Simulation summary

Within r2SCAN meta-GGA, O6 Pd1 Pt1 Sr1 [P312] is found to have a formation energy of -1.04 eV/atom.